r²SCAN+rVV10 gives HfI4 adsorbed on bare Ir(111) (coverage 0.98 per nm², intact) (remark: partly dissociated, with a bond stretched by over 18%; at best metastable, as a reacted form is lower in r2SCAN+rVV10) a minimum Hf-Ir distance between adsorbate Hf and surface Ir of 2.45 Å, a minimum I-Ir distance between adsorbate I and surface Ir of 2.71 Å and a largest change in hafnium-iodine bond length on adsorption of 0.671 Å.